{"compound": "COS on Si(100)-(2×1) bearing an OH–H pair on every dimer in the same-side (non-alternating) arrangement along the row", "system": "coverage 0.85 per nm², reacted: its O on 1 Si, its C on 1 Si, inserted into a surface bond, and in the surface 1 Si-Si bond opened", "method": "rev-vdW-DF2//r2SCAN+rVV10", "remark": "not checked against measurements; other products may be lower", "reactive adsorption energy from the gas (negative if exothermic) [eV]": -0.51}
{"compound": "H-containing amorphous SiBCN (8 at.% H, simulated as Si28B24N54C8H10)", "system": "one H2 molecule, lowest-energy site in one cell, centered 2.39 Å from the nearest atom of the pristine glass, shortest H–H contact 2.31 Å", "method": "rev-vdW-DF2 on r2SCAN+rVV10 geometries", "remark": "not checked against measurements; the glass is a bond-switching model; for the intact gas, which may also react with the glass", "energy of solution from the gas phase (negative if energetically favourable) [eV]": -0.18}
{"compound": "aqueous equilibrium [GeCl3(OH)2]⁻ + Cl⁻ + H⁺ ⇌ [GeCl4(OH)(H2O)]⁻", "method": "r2SCAN-D4/SMD//B3LYP-D4 with 12 explicit outer waters", "remark": "not checked against measurements, and ωB97M-V/SMD's mean absolute error on binding constants is 1.8 log units", "log_10 K (25 °C)": -5.4}
{"compound": "clean (100) surface of TiN", "system": "butanoic acid adsorbed, 1.16 nm² supercell", "method": "transition-state theory on rev-vdW-DF2//r2SCAN+rVV10", "remark": "not checked against measurements", "Ea(molecular desorption, 250 °C) in the Arrhenius rate law [eV]": 1.10, "log10 of the rate coefficient for molecular desorption in s⁻¹ at 150 °C": 4.9, "log10 of the rate coefficient for molecular desorption in s⁻¹ at 250 °C": 7.4, "log10 of the rate coefficient for molecular desorption in s⁻¹ at 350 °C": 9.1, "log10 of the rate coefficient for molecular desorption in s⁻¹ at 450 °C": 10.3}
{"compound": "amorphous HfO2 bearing 6.7 OH groups per square nanometer", "system": "C atom (bonded to N and 2 C; one of 2 alike) of intact adsorbed benzotriazole, at a coverage of 0.84/nm²", "method": "PBEsol ΔSCF on r2SCAN+rVV10 geometries", "remark": "its lab check passed, but had no case like this; one small patch, and a learned potential made the glass", "C 1s BE (vs. E_vac of the adsorbate-free surface, one-point calibration to experiment) [eV]": 290.65}
{"compound": "gallium zinc oxide (amorphous, 2 Ga per 1 Zn)", "system": "O atom (bonded to 3 Ga; 3.29 Å from the defect) at an O vacancy (charge +2; the missing O was bonded to 3 Ga; nearest metals Ga at 2.0 Å, Ga at 2.2 Å, Ga at 2.4 Å, Zn at 3.1 Å and Ga at 3.1 Å)", "method": "LAK on r2SCAN geometries", "remark": "such values missed their lab check; a learned potential made the glass", "¹⁷O QCC (C_Q) [MHz]": 5.88}
{"compound": "β-Si3N4", "space_group": "P63/m", "system": "vanadium (V, which isn't a vacancy) on Si's site, in the growth that favours it most, with chemical potentials relative to the elements of -1.68 eV for V and -1.6 eV for Si", "method": "r2SCAN with HSE06 band edges", "remark": "an unsure finite-size correction; not checked against measurements", "energy of formation for net charge -3 with the electron chemical potential at the VBM [eV]": 16.14}
{"compound": "missing oxygen atom in amorphous In-Ga-Zn oxide with In, Ga and Zn in the atomic ratio 2:1:2", "system": "161-atom model no. 3", "method": "r2SCAN + transition-state theory", "remark": "a learned potential made the glass; not checked against measurements", "log10 D_eff [cm²/s] (T = 100 °C, EF = CBM, trapping at q = 0)": -19.9, "log10 D_eff [cm²/s] (T = 200 °C, EF = CBM, trapping at q = 0)": -16.2, "log10 D_eff [cm²/s] (T = 300 °C, EF = CBM, trapping at q = 0)": -13.7, "log10 D_eff [cm²/s] (T = 400 °C, EF = CBM, trapping at q = 0)": -12.1}
{"compound": "a-InGaZnO (In:Ga:Zn = 1:1:4)", "system": "Zn atom (neighbours O at 1.94, 1.96 and 2.09 Å; H at 1.75 Å; nearest metal In at 3.02 Å; 1.75 Å from the defect) at an O vacancy holding one H (charge +1; as H on metal; the missing O was bonded to 1 In and 2 Zn; nearest metals Zn at 1.8 Å, In at 2.0 Å, Zn at 3.0 Å, Zn at 3.1 Å and Ga at 3.1 Å)", "method": "LAK ΔSCF on r2SCAN geometries", "remark": "not checked against measurements; a learned potential made the glass; without the cell's charged background, about 0.2 eV higher per unit of positive charge", "Zn 2p core-level binding energy shift relative to the Zn average in the defect-free film [eV]": 0.32}
{"compound": "stack of MoS2, WS2 and WS2 (bottom to top) in AbA BcB CaC stacking", "system": "stacking listed bottom to top, anions in uppercase, layers strained to a common in-plane lattice constant", "method": "LDA", "remark": "not checked against measurements", "lattice parameter [angstrom]": 3.127, "electrostatic potential offset between vacuum plateaus (top minus bottom) [mV]": -118.5, "OOP 2D polarization (positive when pointing up) [pC/m]": -1.049}
{"compound": "gaseous BH(OMe)", "system": "name: hydrido(methoxo)boron", "method": "ωB97X-D3(BJ)", "Hirshfeld charge on B [e]": 0.10, "Hirshfeld charge on the terminal H atom bonded to the central B [e]": -0.05, "methoxo ligand charge (Hirshfeld) [e]": -0.05, "Hirshfeld spin population ρ_spin(B)": 0.77, "Hirshfeld spin population on the terminal H atom bonded to the central B": 0.09, "Hirshfeld α − β electron population of the CH3O fragment": 0.14}
{"compound": "H-terminated Ge(100)-(2×1) (one H per dimer atom)", "system": "etch step (*Ge)GeF3 + HF(g) → *GeH + GeF4(g) (HF breaking the last Ge-Ge back bond; once the site has reacted with 2 HF), 1.28 nm² surface cell", "method": "r2SCAN+rVV10", "remark": "its k-points omit Γ, so the gap may be too wide", "vacuum-referenced highest occupied eigenvalue of the slab prior to the step [eV]": -5.47, "vacuum-aligned LUMO level of the starting slab [eV]": -3.99}
{"compound": "Al7BN8", "space_group": "Cm", "system": "vanadium (V, which isn't a vacancy) on Al's site, an ordered alloy, on the 4b site with 4 N neighbours at a mean 1.90 Å, with the pure elements as reservoirs", "method": "r2SCAN with HSE06 band edges", "remark": "not checked against measurements", "defect formation energy at mid-gap [eV]": 1.81, "favoured charge state with the Fermi energy at the middle of the band gap [e]": 1}
{"compound": "3C-SiC", "space_group": "F-43m", "system": "substitutional Sc impurity at the C site, q = +1, Sc relaxed into a vacancy–Sc_i-like complex, phonon–electron scattering omitted, n_def = 1 × 10^20 cm^-3", "method": "r2SCAN + T-matrix and Boltzmann transport", "remark": "this method missed its lab check on dopants that give free carriers; the defect's scattering is probably a little low; may not be converged in the phonon mesh", "lattice thermal conductivity (T = 300 K, boundary mean free path Λb = 20 nm) [W m-1 K-1]": 24.0, "lattice thermal conductivity (T = 300 K, boundary mean free path Λb = 100 nm) [W m-1 K-1]": 45.4, "lattice thermal conductivity (T = 300 K, boundary mean free path Λb = 1000 nm) [W m-1 K-1]": 77.6}
{"compound": "Ti(CH3CH(CH3)O)(CH3C(CH3)O) adsorbed on Al-terminated Al3Ti(110)", "method": "optB88-vdW//rev-vdW-DF2", "remark": "the same calculation in rev-vdW-DF2 missed its lab check; the program warned about an electronic state", "formation energy taking Ti(s), CH4(g), H2O(g) and H2(g) as the reference states [eV]": 1.01}
{"compound": "rutile SnO2", "system": "substitutional Y impurity at the Sn site, each chemical potential set to the energy per atom of the pure element", "method": "HSE06", "remark": "a lower state may be missing; a hybrid suits this metal reservoir poorly; not checked against measurements", "defect formation energy at mid-gap [eV]": -2.98, "favoured charge state with the Fermi energy at the middle of the band gap [e]": -1, "energy of formation for net charge +1 with the electron chemical potential at the VBM [eV]": -2.16, "energy of formation for net charge 0 with the electron chemical potential at the VBM [eV]": -2.07, "energy of formation for net charge -1 with the electron chemical potential at the VBM [eV]": -1.55}
{"compound": "amorphous In-Ga-Zn oxide (In:Ga:Zn = 3:1:2)", "system": "O atom (bonded to 3 In and 1 Ga; 3.36 Å from the defect) at an O vacancy holding two H (charge 0; as two H on metals; the missing O was bonded to 1 In, 1 Ga and 2 Zn; nearest metals Zn at 1.9 Å, Ga at 1.9 Å, Zn at 2.2 Å, In at 2.8 Å and Ga at 3.4 Å)", "method": "HSE06 on r2SCAN geometries", "remark": "such values missed their lab check; a learned potential made the glass; the sign means little, as η is near 1", "¹⁷O QCC (C_Q) [MHz]": -2.92}
{"compound": "a-InGaZnO (In:Ga:Zn = 1:3:2)", "system": "Ga atom (bonded to 4 O; 2.72 Å from the defect) at interstitial H (charge -1; as H on metal; nearest metals In at 1.8 Å, Ga at 2.7 Å, Ga at 2.7 Å, Zn at 2.8 Å and Zn at 2.9 Å)", "method": "r²SCAN", "remark": "not checked against measurements; a learned potential made the glass; usually not the lowest form at this charge; without the cell's charged background, about 0.2 eV higher per unit of positive charge; with the core hole its sign may differ", "initial-state chemical shift of the Ga 1s binding energy from its mean in the defect-free film [eV]": 0.47, "ΔEB(Ga 1s, initial state) with respect to the same site in the defect-free cell [eV]": 0.01}
{"compound": "transition state for the gas-phase abstraction reaction IrH(CO)4 + CH3 → Ir(CO)4 + CH4", "system": "doublet reaction channel", "method": "ωB97X-D3(BJ)", "interatomic distance R(Ir-H) of the cleaving bond [angstrom]": 1.66, "Ir-H Mayer bond order (breaking bond)": 0.62, "C···H separation in the nascent bond [angstrom]": 1.87, "BO_Mayer(C–H) of the forming bond": 0.14}
{"compound": "cyclo[C(CH2CH3)(O)CHCCHCH](ads) + O(ads) → cyclo[C(CH2CH3)(O)CCCHCH](ads) + OH(ads) on Rh(211)", "method": "harmonic transition-state theory on rev-vdW-DF2", "remark": "this method missed its lab check on barriers", "log10 of the forward rate constant in s⁻¹ at 200 °C, per site at unit coverages": 4.2, "log10 of the forward rate constant in s⁻¹ at 300 °C, per site at unit coverages": 5.8, "log10 of the forward rate constant in s⁻¹ at 400 °C, per site at unit coverages": 6.9, "lg(k_rev/s⁻¹) at 300 °C, site-normalised, unit coverages": 2.5}
{"compound": "ordered Hf0.5Zr0.5O2", "space_group": "Pc", "system": "complex formed by a substitutional F impurity at the O site and a substitutional W impurity at the Hf site, alloy with ordered site occupancies, energetically preferred defect structure taken separately for each charge", "method": "r²SCAN", "remark": "the supercell may bias an open shell's anisotropy; not checked against measurements", "rate of change of formation energy with (001) in-plane biaxial tensile strain at charge 0 [meV/%]": -32, "dE_f/dε (uniaxial stress ∥ [100], tensile ε > 0, q = 0) [meV/%]": -21}
{"compound": "gas-phase reaction Nb(nPr)F4 → NbF4 + nPr", "method": "PBE0-D3(BJ)", "Nb-C internuclear distance to the outgoing ligand in the undissociated reactant [angstrom]": 2.128, "total Wiberg-Mayer bond index to the leaving ligand": 0.92, "relaxed stretching force constant of the bond being broken [N/m]": 211, "q_Bader(leaving ligand) in the reactant [e]": -0.25, "electronic bond dissociation energy without fragment relaxation [kJ mol⁻¹]": 299}
{"compound": "amorphous InGaZnO4 of low density (5.53 g/cm³)", "system": "O atom (bonded to 1 In, 1 Ga and 1 Zn; 3.94 Å from the defect) at interstitial H (charge -1; as a hydroxyl; nearest metals Ga at 2.3 Å, Zn at 2.6 Å, In at 2.8 Å, In at 2.8 Å and Zn at 2.9 Å)", "method": "r²SCAN", "remark": "not checked against measurements; a learned potential made the glass; it may ionize in a larger cell; metals trap two of the electrons, and in HSE06 such forms are almost never as stable as charge +1; includes a lasting rearrangement of the glass; without the cell's charged background, about 0.2 eV higher per unit of positive charge; with the core hole its sign may differ", "initial-state chemical shift of the O 1s binding energy from its mean in the defect-free film [eV]": -0.94, "ΔEB(O 1s, initial state) with respect to the same site in the defect-free cell [eV]": -0.68}
{"compound": "Si-terminated C54-TiSi2(111) with one outermost-layer Si atom replaced by Pd", "system": "shortest axis a, longest axis c", "method": "rev-vdW-DF2", "remark": "this method missed its lab check on pure metals; the clean surface is partly reconstructed; metastable, as the impurity lies lower away from the site", "formation energy of substitutional Pd on the Si site (referenced to the elemental solids) [eV]": 0.41, "segregation energy relative to the equivalent site 4.4 Å below the surface (negative if this site is favored) [eV]": -0.29}
{"compound": "a-InGaZnO (In:Ga:Zn = 1:2:1)", "system": "In atom (bonded to 4 O at 1.98 to 2.14 Å), non-defective cell, melt-quench realization 2", "method": "HSE06 on r2SCAN geometries", "remark": "such values missed their lab check, which had only other elements; a learned potential made the glass", "¹¹⁵In nuclear quadrupole coupling constant (C_Q) [MHz]": -370}
{"compound": "H2(ads) → 2 H(ads) on Ir(111) covered with 7.8 CH nm⁻²", "system": "surface cell area 1.03 nm²", "method": "RPBE//rev-vdW-DF2", "remark": "a stray imaginary mode, so a lower structure may lie near; the saddle is mainly another motion than the bond's breaking", "activation barrier relative to the adsorbed reactant [eV]": 0.52, "Ea of the reverse step, with the products adsorbed apart as the reference [eV]": 0.80, "saddle-point energy with respect to the gaseous reactant [eV]": 0.45}
{"compound": "gas-phase reaction [Cd(OH)2]2 → 2 Cd(OH)2", "method": "a collision-limit estimate on ωB97M-V//PBE0-D3(BJ)", "remark": "not checked against measurements; a structure keeps a stray imaginary mode", "log10 of the upper-bound first-order rate constant (s⁻¹) in the high-pressure limit at 200 °C": 1.3, "log10 of the upper-bound first-order rate constant (s⁻¹) in the high-pressure limit at 300 °C": 4.2, "log10 of the upper-bound first-order rate constant (s⁻¹) in the high-pressure limit at 400 °C": 6.2}
{"compound": "cubic In2O3", "system": "complex formed by a substitutional N impurity at the O site and a substitutional W impurity at the In site, q = +2, 6-fold coordinated In site, host In–O bond lengths 2.13–2.23 Å", "method": "r²SCAN", "remark": "such values missed their lab check, which had only other elements", "initial-state In 3d core-level shift ΔEB with respect to the perfect crystal for the atom at 2.8 Å from the defect centre [eV]": 0.84, "initial-state In 3d core-level binding-energy shift relative to the perfect crystal (single atom 3.0 Å from the defect center, lower value of the 2 inequivalent sites at that distance) [eV]": 0.62, "In 3d BE(defective) − BE(pristine), initial state only, single atom, higher-valued of 2 kinds of site at 3.0 Å from the defect centre [eV]": 0.69, "initial-state In 3d core-level shift ΔEB with respect to the perfect crystal for the atom at 3.7 Å from the defect centre [eV]": 0.87, "initial-state In 3d core-level shift ΔEB with respect to the perfect crystal for the atom at 3.9 Å from the defect centre [eV]": 0.77, "initial-state In 3d core-level shift ΔEB with respect to the perfect crystal for the atom at 4.3 Å from the defect centre [eV]": 0.82}
{"compound": "bare Pt(111)", "system": "reaction Ru(tmm)(CO)3 → Ru(tmm)(CO)2* + CO* (Ru(tmm)(CO)3 = tricarbonyl(trimethylenemethane)ruthenium) at a full inhibitor layer of (dimethylamino)trimethylsilane (bound by SiMe3(NMe2) → SiC5H14N* + ½ H2; 1.8 per nm²), less one molecule per cell,, 1.67 nm² cell", "method": "optB88-vdW//r2SCAN+rVV10", "remark": "not checked against measurements", "transition-state energy relative to the separated reactants [eV]": -3.22, "transition-state energy relative to the adsorbed state [eV]": 0.30, "inhibitor-induced shift in transition-state energy (inhibited minus uninhibited surface, each at its best site) [eV]": -0.19, "ΔE, separated reactants → adsorbed products [eV]": -3.51}
{"compound": "bare W(110)", "system": "surface W atom (bonded to 10 W, and to O of the adsorbate; 0.1 Å above the adsorbate-free surface's top heavy atom) beside reacted AlMe2(OiPr) (split into C4H10AlO (on W) and CH3 (on W)), coverage 0.88 per nm²", "method": "r2SCAN+rVV10", "remark": "other products may be lower", "length of the shortest tungsten–tungsten bond [angstrom]": 2.74, "maximum bond distance r_max(W–W) [angstrom]": 3.24, "interatomic distance of the W-O bond (substrate to adsorbate) [angstrom]": 2.13}
{"compound": "the gas-phase dissociation MoMeF4 → MoMeF3 + F", "method": "CCSD(T)//ωB97X-D3(BJ)", "remark": "not checked against measurements", "BDE(0 K) [eV]": 4.11}
{"compound": "formation of [MoOF4(HF)] and H2O from [MoOF4(H2O)] and HF in aqueous solution", "method": "ωB97M-V/SMD//B3LYP-D4 with no outer waters", "remark": "not checked against measurements, and ωB97M-V/SMD's mean absolute error on binding constants is 8.1 log units", "log_10 K (25 °C)": -6.5, "ΔG° of reaction at 25 °C [kJ mol⁻¹]": 37.1}